Relaxed structures from a DFT study of the aqueous equilibrium [Ge(H2O)4]²⁺ + H3SiO4⁻ ⇌ [Ge(H3SiO4)(H2O)2]⁺ + 2 H2O; ligand, in any protonation state: silicate

They can include metastable forms and fragments. Learned potentials proposed many of the starting structures.

A dissolved species (1 Ge, 9 H, 7 O and 1 Si atoms, charge +1, singlet), relaxed in B3LYP-D4 in a continuum of water:
18
pbc="F F F"
Ge 0.639 -0.883 -1.488
O -0.324 0.611 -1.007
Si -1.089 1.132 0.319
O 0.045 0.926 1.514
O -2.457 0.298 0.637
O -1.592 2.681 0.216
O 2.225 0.553 -2.012
O 1.582 -0.933 0.406
O -1.216 -2.118 -0.055
H -0.195 1.056 2.445
H -2.33 -0.666 0.513
H -0.93 3.382 0.119
H 2.315 1.301 -1.394
H 3.117 0.173 -2.107
H 1.134 -0.297 1.031
H 1.575 -1.808 0.833
H -0.825 -2.651 0.656
H -1.674 -2.758 -0.624

A dissolved species (1 Ge, 7 H, 6 O and 1 Si atoms, charge +1, singlet), relaxed in B3LYP-D4 in a continuum of water:
15
pbc="F F F"
Ge 2.236 0.227 0.638
O 1.072 0.89 -0.629
Si -0.481 0.617 -0.987
O -1.294 0.994 0.398
O -0.569 -0.992 -1.317
O -1.042 1.421 -2.283
O 1.553 -1.73 0.201
O 0.734 0.463 2.105
H -0.174 0.618 1.733
H -2.254 0.873 0.466
H 0.708 -1.758 -0.319
H -1.207 2.375 -2.231
H 1.467 -2.349 0.948
H 0.666 -0.225 2.792
H -1.414 -1.424 -1.516

A dissolved species (1 Ge, 9 H, 7 O and 1 Si atoms, charge +1, singlet), relaxed in B3LYP-D4 in a continuum of water:
18
pbc="F F F"
Ge -1.608 0.422 0.794
O -0.859 -0.762 -0.403
Si 0.636 -1.234 -0.801
O 0.693 -2.205 -2.111
O 1.427 0.203 -1.064
O 1.359 -2.114 0.369
O -0.085 1.835 0.393
O -2.598 1.279 -0.971
O 0.316 -0.497 2.383
H 0.641 1.422 -0.153
H -0.098 -0.904 3.161
H -2.996 2.158 -0.842
H 0.428 -1.85 -2.972
H 1.192 -1.739 1.26
H 2.387 0.21 -1.206
H 0.869 0.218 2.739
H -2.036 1.35 -1.764
H 0.333 2.209 1.188

A dissolved species (1 Ge, 9 H, 7 O and 1 Si atoms, charge +1, singlet), relaxed in B3LYP-D4 in a continuum of water:
18
pbc="F F F"
Ge -1.635 0.473 0.78
O -0.911 -0.723 -0.419
Si 0.574 -1.223 -0.807
O 0.474 -2.091 -2.184
O 1.431 0.186 -1.01
O 1.288 -2.15 0.337
O -0.145 1.89 0.282
O -2.712 1.271 -0.967
O 0.358 -0.377 2.311
H 0.607 1.443 -0.199
H -0.023 -0.754 3.12
H -3.147 2.131 -0.829
H 1.248 -2.582 -2.501
H 1.218 -1.744 1.227
H 2.4 0.166 -1.03
H 0.913 0.36 2.618
H -2.175 1.367 -1.775
H 0.237 2.357 1.046

A dissolved species with 12 outer waters (1 Ge, 33 H, 19 O and 1 Si atoms, charge +1, singlet), relaxed in B3LYP-D4 in a continuum of water:
54
pbc="F F F"
Ge 1.337 -1.154 -0.818
O -0.275 -0.293 -1.073
Si -1.349 0.664 -0.333
O -0.767 0.884 1.21
O -2.865 0.085 -0.307
O -1.466 2.107 -1.107
O 2.389 0.595 -1.135
O 1.377 -0.669 1.185
O -1.234 -3.325 1.11
H -1.4 0.827 1.987
H -3.086 -0.599 0.39
H -0.591 2.544 -1.308
H 2.863 0.995 -0.332
H 3.059 0.466 -1.882
H 0.599 -0.081 1.402
H 1.318 -1.483 1.766
H -0.377 -3.199 1.562
H -1.038 -3.408 0.148
O -2.527 0.652 3.16
H -3.207 1.341 2.922
H -2.246 0.843 4.067
O -3.282 -1.628 1.678
H -2.513 -2.239 1.544
H -3.009 -0.996 2.375
O 0.999 3.132 -1.363
H 1.088 3.305 -0.4
H 1.511 2.308 -1.488
O 1.045 2.997 1.44
H 0.348 2.303 1.485
H 0.851 3.627 2.15
O 1.16 -2.899 2.599
H 1.903 -3.516 2.497
H 1.026 -2.813 3.557
O -0.175 -2.271 -3.773
H -0.512 -2.671 -4.589
H 0.8 -2.229 -3.895
O 3.93 0.14 -3.202
H 3.529 -0.696 -3.543
H 4.852 -0.082 -2.999
O -0.916 -3.809 -1.6
H -0.63 -3.244 -2.358
H -0.406 -4.627 -1.695
O -2.923 3.941 0.378
H -2.267 4.511 0.807
H -2.393 3.325 -0.182
O 3.45 1.815 0.913
H 2.63 2.263 1.236
H 3.712 1.214 1.627
O -4.29 2.444 2.227
H -3.802 3.013 1.578
H -4.694 3.061 2.855
O 2.63 -2.163 -4.043
H 2.951 -2.89 -3.484
H 2.883 -2.418 -4.945

A dissolved species with 12 outer waters (1 Ge, 31 H, 18 O and 1 Si atoms, charge +1, singlet), relaxed in B3LYP-D4 in a continuum of water:
51
pbc="F F F"
Ge 2.603 -0.008 0.273
O 1.491 0.727 -1.024
Si -0.027 0.376 -1.474
O -0.962 0.587 -0.125
O -0.023 -1.204 -1.922
O -0.558 1.313 -2.694
O 2.09 -1.9 -0.385
O 1.049 0.041 1.633
H 0.161 0.161 1.213
H -1.919 0.299 -0.175
H 1.266 -1.913 -0.938
H -1.155 2.091 -2.463
H 2.063 -2.654 0.287
H 1.012 -0.741 2.285
H -0.905 -1.666 -2.015
O -0.831 -2.383 5.051
H -1.657 -2.706 4.656
H -0.619 -3.035 5.738
O -2.478 -2.241 -2.085
H -2.579 -3.099 -1.645
H -2.961 -1.597 -1.514
O -1.353 3.28 0.591
H -0.512 3.699 0.828
H -1.139 2.329 0.471
O -0.687 5.079 -3.709
H -0.242 5.822 -3.274
H 0.027 4.422 -3.898
O -4.292 1.795 -2.197
H -3.557 2.454 -2.19
H -5.082 2.29 -1.932
O 2.145 -3.768 1.443
H 1.935 -4.683 1.198
H 3.102 -3.756 1.726
O 1.174 -1.953 3.254
H 1.345 -2.751 2.705
H 0.446 -2.164 3.89
O -2.064 3.384 -2.067
H -1.638 4.101 -2.601
H -1.81 3.53 -1.124
O 4.658 -3.395 2.304
H 4.454 -2.565 2.804
H 5.246 -3.12 1.584
O -3.475 -0.172 -0.55
H -3.859 0.553 -1.117
H -4.091 -0.3 0.187
O 3.803 -1.208 3.726
H 3.922 -0.385 3.227
H 2.841 -1.409 3.652
O 1.089 3.011 -4.19
H 0.608 2.328 -3.671
H 1.947 3.102 -3.748
